DFT results

1. NiPdGe in P4/nmm, r2SCAN structure: r²SCAN + spin-orbit coupling average carrier speed at the Fermi level 6.42 ×10⁵ m/s
2. the reaction CHNH* → CNH* + H* on W(110): harmonic transition-state theory on optB88-vdW//rev-vdW-DF2 (remark: the same calculation in rev-vdW-DF2 missed its lab check on barriers) log10 of the forward rate coefficient in s⁻¹ at 200 °C 1.7, log10 of the forward rate coefficient in s⁻¹ at 300 °C 3.7, log10 of the forward rate coefficient in s⁻¹ at 400 °C 5.1, log10 kb (s⁻¹ per site, unit coverages) at 300 °C 3.0
3. aqueous [Ni(C4H5NO4)(H2O)3] complex, octahedral, triplet, ligand bound by 1 amine N and 2 carboxyl O; ligand, in any protonation state: iminodiacetate: B3LYP-D4/C-PCM with no outer waters length of the O–H bond to the most positive H atom 0.971 angstrom, ZPE correction 458.6 kJ mol⁻¹, co-ordination number of the nickel centre 6
4. removal of one chlorine atom from an isolated SiCl3(NH2) molecule to leave SiCl2(NH2): CCSD(T)//ωB97X-D3(BJ) (remark: not checked against measurements) bond strength (BDE, 0 K) 4.77 eV
5. isolated F⁰–Cd⁰ atom pair, lowest electronic state found, spin-unrestricted: scalar-relativistic PBE0 (remark: unlike r2SCAN's) net number of unpaired spins at a separation of 0.25 Å 1, net number of unpaired spins at a separation of 0.3 Å 1
6. HBr on tetragonal WSi2(112) with Si termination: r²SCAN+rVV10//rev-vdW-DF2 (remark: the same calculation in rev-vdW-DF2 missed its lab check on binding energies) ΔG_ads (harmonic approximation, 200 °C, 10 Pa) 0.70 eV, ΔG_ads (harmonic approximation, 300 °C, 10 Pa) 0.90 eV, ΔG_ads (harmonic approximation, 400 °C, 10 Pa) 1.10 eV
7. diffusion of the interstitial C along the Σ3 (111)[1-10] symmetric tilt grain boundary in CsCl-type RhAl: DFT (PBEsol) (remark: not checked against measurements) migration energy along [1-10] 0.77 eV, migration energy along [11-2] 0.77 eV, excess migration barrier over bulk for the easiest direction 0.24 eV, migration barrier in the easiest direction minus the bulk's, plus the segregation energy -1.90 eV
8. SiH2N(C(CH3)(NCH3))(CH3) adsorbed on Ru(10-15): r²SCAN+rVV10//rev-vdW-DF2 (remark: the same calculation in rev-vdW-DF2 missed its lab check; some starts fell apart, so it may be short-lived) ΔEf [CH4(g)/NH3(g)/SiH4(g)/H2(g) reference] 0.06 eV